Calculated properties

Task: estimate the r2SCAN+rVV10//rev-vdW-DF2 result for Rh(CH₂CHCH₂)(CO)₂* → Rh(CO)₂* + CH₂CHCH₂* on Rh(211) precovered with 11.2 H atoms/nm² (surface cell area 1.07 nm²) (remark: the same calculation in rev-vdW-DF2 missed its lab check on clean surfaces' barriers; the slab's lower magnetic state isn't used; it binds differently on the clean surface; the clean surface's value is doubtful).
Answer: transition-state energy relative to that on the clean surface, both referenced to the gas phase 1.40 eV

Q: What does r²SCAN give for Zr at the Ir(111)/TiN(111) coincidence interface with Ti-terminated TiN (substituting at the Ir site of greatest compression, areal density one solute per 1.02 nm², 16:13 cell matching, rotation angle 13.9°, TiN in-plane strains of 0.8% and 0.8%) (remark: not checked against measurements; an idealized interface, with no sites tried inside the TiN)?
A: The energy of the segregated solute minus that of the solute on a substitutional site in bulk Ir is 0.34 eV.

Task: estimate the HSE06 ΔSCF on r2SCAN+rVV10 geometries result for a surface Zr atom (bonded to 6 O, and to O of the adsorbate; 1.4 Å below the adsorbate-free surface's top heavy atom; one of 2 alike) beside reacted dicobalt hexacarbonyl tert-butylacetylene (rearranged) on ZrO₂(1̄11) (monoclinic, clean surface) (adsorption density 0.75 nm⁻²) (remark: its lab check passed, but had no case like this; its calibration, in a metal, may not carry over; other products may be lower; less sure for a transition metal in a compound).
Answer: E_B(Zr 3d5/2) (adsorbate-free surface E_vac = 0, calibrated to one experimental line) 186.87 eV

Task: estimate the LDA result for GdScO₃ perovskite (orthorhombic Pnma film, (110) epitaxy, isotropic in-plane strain +2%, pseudocubic axes b ≥ a) (remark: not checked against measurements).
Answer: cell parameter a 3.885 Å, b-axis lattice constant 3.885 Å, unit cell parameter c 3.982 Å, V per formula unit 60.03 Å^3, avg. ∠M–X–M (X = anion linking MX₆ octahedra) 141.1 ° and largest cell-angle deviation Δθ_max from 90° 2.9 °

Q: What does r²SCAN give for an O atom (bonded to 4 Zn; 3.66 Å from the defect) at interstitial H (charge -1; as H on metal; nearest metals Ga at 1.6 Å, Zn at 2.2 Å, Ga at 2.5 Å, Zn at 2.9 Å and Zn at 3.0 Å) in a-Ga-Zn-O (cation ratio Ga:Zn = 1:1) (remark: not checked against measurements; a learned potential made the glass; usually not the lowest form at this charge; without the cell's charged background, about 0.2 eV higher per unit of positive charge; with the core hole its sign may differ)?
A: The initial-state oxygen 1s core-electron binding energy minus its mean value in the film without defects is -0.31 eV and the initial-state O 1s core-level binding energy shift relative to the same atom in the defect-free structure is 0.08 eV.

Q: What does harmonic transition-state theory on rev-vdW-DF2 give for the reaction Co(tmeda)Cl2* → Co(tmeda)Cl* + Cl* on Co/Si-terminated CoSi2(110) (tmeda: tetramethylethylenediamine) (remark: this method missed its lab check on barriers)?
A: The base-10 logarithm of the forward reaction rate constant in s⁻¹ at 200 °C is 12.1, the base-10 logarithm of the forward reaction rate constant in s⁻¹ at 300 °C is 12.3, the base-10 logarithm of the forward reaction rate constant in s⁻¹ at 400 °C is 12.4, the base-10 logarithm of the per-site reverse rate constant in s⁻¹ at 300 °C and unit coverages is 6.6 and the log10 of the fraction of gas-phase collisions with the surface that lead to reaction at 300 °C is 0.0.

Task: estimate the PBEsol at r2SCAN's lattice result for a Si-on-Y substitution neighboring a F-on-O substitution in cubic yttria (charge -2, C1 symmetry, local vibrational mode: the highest of 2 found about its light atoms, mainly a stretch of O-Si) (remark: its lab check passed, but had no case like this; the structure may be metastable in r2SCAN).
Answer: ω_harm 636 1/cm

Task: estimate the DD-PBE0 on HSE06 geometries result for a vanadium-on-Si substitution neighboring a F-on-C substitution in 4H-silicon carbide [P6₃mc] (4H polytype, charge +3, spin 1/2, on the quasi-cubic site of C and the quasi-cubic site of Si, about C1 symmetry, nucleus: F with 1 Si at 1.82 Å, part of the defect, 2.82 Å from the atom with the most spin) (remark: rough, as it's sensitive to the k-mesh).
Answer: ¹⁹F isotropic hyperfine interaction A_iso 4.12 MHz and anisotropic hf coupling A_aniso of ¹⁹F (A∥ = A_iso + 2A_aniso) 2.05 MHz

Q: What does rev-vdW-DF2 give for the band of the Mo-O stretch of O bonded to Mo (one mode per cell) at the reacting site after the step O-MoOCl3* + NH3 → O-MoOCl2(NH2)* + HCl (earlier: MoOCl4 binds at O-H and loses Cl as HCl) on hydroxylated (101) face of α-cristobalite SiO₂ with 4.9 OH nm⁻² present as single silanols (cell area 1.6 nm²) (remark: not checked against measurements; the product may have lower forms)?
A: The IR band intensity per simulation cell (electric field along the surface normal) is 0.5 km/mol.

Task: estimate the PBE0-D3(BJ)//ωB97X-D3(BJ) result for the gas-phase protolysis SiH(N(CH3)2)(OCH3)2 + CH3OH → Si(N(CH3)2)(OCH3)3 + H2 (remark: the same calculation in ωB97M-V missed its lab check on activation energies).
Answer: enthalpic barrier at 298 K from infinitely separated reactants along the singlet reaction path 97.4 kJ mol⁻¹

Task: estimate the HSE06 result for a Re-on-Al substitution in w-aluminum nitride (charge -1, spin 5/2, about C3v symmetry, nucleus: N with 3 Al at 1.84 to 1.85 Å and 1 Re at 2.15 Å, 2.15 Å from the atom with the most spin, mean of 3 alike).
Answer: site-projected net spin of p character (PAW sphere) 0.077 electrons

Q: What does ωB97M-V/SMD//B3LYP-D4 give for the transition state in the aqueous oxidation of the Si-H bond of Si(GeH3)3-H (a cluster model of SiGe) by H2O2 with HCl (3 further explicit waters, etchant at 1 mol/L, its parts already together, one-step oxidation; at this point: Si-O forms, H-O forms, Si-H breaks, O-O breaks and H transfer) (remark: probably too high, as this functional overestimates saddles with a long O-O bond)?
A: The Si–H(leaving group) Wiberg bond index is 0.69, the IAO net charge q(Si) of the central atom is 0.18 e, the IAO charge on the leaving H is -0.02 e and the WBI of the forming Si–O bond is 0.10.

Q: What does TASK give for N on O's site near the interface of amorphous Al2O3 on β-Ga2O3(-201) (3.3 Å into the β-Ga2O3 from interface 1) (remark: one site in one model; one charge is only metastable; includes a wider rearrangement of the stack; an unsure charge correction; the same calculation in HSE06 missed its lab check)?
A: The (+5/+4) CTL referenced to the VBM of β-Ga₂O₃ is -0.38 eV.

Task: estimate the PBEsol on r2SCAN geometries result for Re impurity in vanadium nitride [P6̄m2] (element-rich limits at μ_i = μ_i(pure element) or where a vacancy formation energy reaches zero, other compounds neglected) (remark: the same calculation in r2SCAN missed its lab check).
Answer: equilibrium activation energy for diffusion by the V vacancy mechanism, relative to its most stable site (V-rich limit) 7.33 eV and activation energy for V-vacancy-mediated diffusion at equilibrium under N-rich conditions, referenced to the most stable site 4.57 eV

Q: What does DD-PBE0 on HSE06 geometries give for a H interstitial neighboring a Hf-on-Al substitution in theta-aluminum oxide [C2/m] (charge +1, spin 1/2, on the Al site with 6 O at a mean 1.93 Å, about Cs symmetry, nucleus: H with 1 O at 1.09 Å and 1 Hf at 2.48 Å, part of the defect and with the most spin) (remark: this charge is never the stable one)?
A: The ¹H isotropic hyperfine coupling constant is 124 MHz, the axial component b of the ¹H hyperfine tensor (with A∥ = a + 2b) is 27.3 MHz and the spin-up minus spin-down electron count in the atom's Voronoi cell is 0.350 electrons.

Task: estimate the PBE0-D3(BJ)//ωB97X-D3(BJ) result for the reactant-side complex (gas-phase oxidative addition, RhCl(PF₃) + HF → RhHClF(PF₃)) (spin multiplicity 3) (remark: not checked against measurements).
Answer: ΔH_298 with respect to the isolated reactants -43.4 kJ mol⁻¹

Task: estimate the r2SCAN+rVV10 on rev-vdW-DF2 geometries result for an ordered monolayer of the thiol C6H6S (R-SH → RS* + ½ H2, R = phenyl) on bare Al(111) surface (4.15 molecules/nm², 2 per cell) (remark: not checked against measurements).
Answer: work function of the surface without the monolayer 4.15 eV

Q: What does PBEsol ΔSCF on r2SCAN+rVV10 geometries give for a surface Cu atom (bonded to 9 Cu, and to C of the adsorbate; 0.1 Å above the adsorbate-free surface's top heavy atom; one of 3 alike) beside the adsorbed product of the step CoCp(CO)2 → Co(C5H5)(CO)* + CO* on clean Cu(111) surface (adsorption density 1.14 nm⁻²) (remark: its lab check passed, but had no case like this; not fully relaxed in its magnetic state; the product may have lower forms)?
A: The Cu 2p3/2 BE (vs. E_F, one-point calibration to experiment) is 933.03 eV and the ΔBE(Cu 2p3/2) vs. the substrate peak is 0.21 eV.

Task: estimate the r2SCAN ΔSCF on r2SCAN+rVV10 geometries result for a surface Zn atom (bonded to 3 O, and to O of the adsorbate; 1.3 Å below the adsorbate-free surface's top heavy atom; one of 2 alike) beside the adsorbed product of the step OH* + H2O2 → OOH* + H2O on hydroxylated wurtzite ZnO(0001), with 5.6 bridging OH per nm² (coverage 0.92 per nm²) (remark: the slab has an unscreened polarization field; the slab's own field lowers the top's lines by roughly 0.2 eV against the substrate's; the product may have lower forms).
Answer: ΔBE(Zn 2p3/2) vs. the substrate peak 0.09 eV and initial-state term of ΔE_B(Zn 2p3/2) relative to the substrate line -0.04 eV

Q: What does DD-PBE0 give for F_O in low-density a-InGaZnO₄ (4.75 g/cm³) (nearest neighbors of the original O atom: Ga (1.88 Å), Zn (2.01 Å), In (2.26 Å), In (2.45 Å)) (remark: a learned potential made the glass; not checked against measurements; one site in one model; one of its charges may have a lower form; includes a lasting rearrangement of the glass)?
A: The (1+/1-) charge transition level below the CBM is 0.35 eV.

Task: estimate the RPBE on r2SCAN geometries result for a Ru interstitial in nickel disilicide [Fm3̄m] (remark: not checked against measurements; it pushes an atom of Ni off its site).
Answer: solution energy of Ru relative to bulk Ru 0.23 eV

Q: What does r2SCAN with semicore states give for an O atom (bonded to 2 In and 1 Zn at 1.94 to 2.17 Å) in a-InGaZnO (In:Ga:Zn = 2:1:1) (quenched, defect-free, sample ID 8) (remark: such values missed their lab check; a learned potential made the glass)?
A: The ¹⁷O quadrupole coupling C_Q (eQV_zz/h) is 4.49 MHz.

Task: estimate the LAK on r2SCAN geometries result for an O atom (bonded to 4 Ga at 1.88 to 2.28 Å) in a-In-Ga-O (cation ratio In:Ga = 3:1) (quenched, defect-free, sample ID 6) (remark: such values missed their lab check; a learned potential made the glass).
Answer: ¹⁷O quadrupole coupling C_Q (eQV_zz/h) 1.28 MHz

Q: What does ωB97M-V/SMD//B3LYP-D4 give for the aqueous cleavage of the Si-N bond of Si(CH3)3-NHSiH3 (a cluster model of SiCN) by H2F3⁻ (3 further explicit waters, etchant at 1 mol/L, direct path with no adduct) (remark: this method missed its lab check; the change with temperature is unreliable; ωB97M-V's Si-N barriers are far below those from measured etch rates)?
A: The overall free-energy barrier ΔG‡ (80 °C, largest climb from the reactants or any earlier minimum) is 62.0 kJ mol⁻¹ and the base-10 logarithm of the per-bond Eyring rate in s⁻¹ at 80 °C and an etchant concentration of 1 mol L⁻¹ is 3.7.

Q: What does r²SCAN give for interstitial Ga near the a-HfO₂/a-InGaZn₄O₇ interface (0.1 Å deep in the amorphous HfO₂ measured from interface #2, number of O bonds 5 for charge +3 e and 5 for charge +1 e) (remark: one site in one model; a metastable level in HSE06; the same calculation in HSE06 missed its lab check)?
A: The Fermi level above the amorphous InGaZn₄O₇ VBM at which charge states +2 and +1 have equal formation energy is 1.30 eV.

Task: estimate the PBE0-D3(BJ)/SMD//B3LYP-D4 result for the aqueous cleavage of the Sn-O bond of Sn(OH)3-OGa(OH)2(H2O) (a cluster model of an oxide of In, Ga, Zn or Sn, such as IGZO or ITO) by H3PO4 (3 further explicit waters, etchant at 1 mol/L, a path on which the metal first binds the new group) (remark: this method missed its lab check; the change with temperature is unreliable; a lower path may exist; the metal has fewer neighbors than in many solids, so may react far more easily than its film; the metal may hold too few waters; ωB97M-V's barriers on metals are below measured ones; forms with a further bridge, which can be much lower, were left out).
Answer: base-10 logarithm of the per-bond Eyring rate in s⁻¹ at 80 °C and an etchant concentration of 1 mol L⁻¹ 3.5 and base-10 logarithm of the per-bond Eyring rate in s⁻¹ at 160 °C and an etchant concentration of 1 mol L⁻¹ 5.1

Q: What does rev-vdW-DF2//r2SCAN+rVV10 give for the reaction N-H* + Al(OiPr)3 → N-Al(OiPr)2* + iPrOH (first ligand exchange) on β-Si₃N₄(0001) slab with 6.0 NH₂ and 6.0 NH surface sites per nm² (1.50 nm² supercell) (remark: r2SCAN+rVV10 missed its lab check on barriers; the path ends above the lowest product, and the step's own rise may be far lower)?
A: The overall activation energy (maximum energy increase from any state to any later state, including desorption) is 2.14 eV.

Q: What does HSE06 on r2SCAN geometries give for F-43m GaSb with [Sn_Ga] = 1.1×10²¹ cm⁻³ (6.25% of Ga sites) (periodic impurity array (q = 0), undoped r2SCAN+rVV10 latt. params., w/o SOC) (remark: not checked against measurements)?
A: The ΔE_V on doping (host-core aligned) is -0.053 eV, the spectral weight retained by the valence band edge is 99 %, the tin character of the valence band edge is 1.6 %, the E_C(doped) − E_C(undoped) with the host cores aligned is -0.101 eV, the spectral weight retained by the conduction band edge is 94 % and the Sn contribution to the conduction band minimum is 5.5 %.

Q: What does PBEsol give for a single manganese adatom at an A-type step, with its square microfacet, on Ir(111) (remark: the same calculation in r2SCAN+rVV10 missed its lab check on metal adatoms)?
A: The adatom adsorption energy at the lower step edge, referenced to the isolated atom (negative if bound) is -5.376 eV.

Task: estimate the r2SCAN+rVV10 result for MoS₂ (2H polytype, P63/mmc) containing 7.7×10²⁰ Ge atoms per cm³ on 2.08% of its S lattice sites (layered bulk crystal, periodically repeated neutral dopants, lattice parameters fixed at the undoped r2SCAN+rVV10 values) (remark: not checked against measurements).
Answer: mean linear eigenstrain of the cell -0.182 %, fractional change in the c lattice constant if the supercell were relaxed -1.170 %, basal-plane strain upon cell relaxation 0.312 %, dopant lattice expansion coefficient β = (Δa/a)/N -2.36 Å^3 and computed lattice-strain component of ΔE_g upon doping -0.068 eV

Task: estimate the RPBE//r2SCAN+rVV10 result for the etch step *HfF5 + *O + HF(g) + HF(g) → *HfF5-F + *O-H + HF(g) (HF splitting its H-F bond over HfF5 and O, with a second HF as the proton's relay) on amorphous HfO₂ film surface carrying 6.7 fluorine atoms per nm² (at a site where one Hf atom starts bonded to F at 1.89, F at 2.06, F at 2.09, F at 2.15, F at 2.16, O at 1.96 Å, 1.19 nm² cell) (remark: not checked against measurements; one patch of a glass that a learned potential made; one site of one small amorphous model; the barrier may be largely the molecule's release from another site; the surface is metastable, as it has a lower form).
Answer: reverse activation barrier relative to the adsorbed products 0.68 eV

Q: What does PBEsol on HSE06 geometries give for Hg on Ge's site in rutile GeO2 [P42/mnm] (charge 0, spin 1, about D2h symmetry, nucleus: O with 2 Ge at 1.84 to 1.87 Å and 1 Hg at 2.08 Å, 2.08 Å from the atom with the most spin, mean of 4 alike)?
A: The ¹⁷O isotropic hyperfine coupling constant is -24.3 MHz, the ¹⁷O dipolar hyperfine coupling T (A∥ = a_iso + 2T) is -17.7 MHz, the ¹⁷O quadrupolar coupling constant C_Q is 9.05 MHz and the spin-up minus spin-down electron count in the atom's Voronoi cell is 0.209 electrons.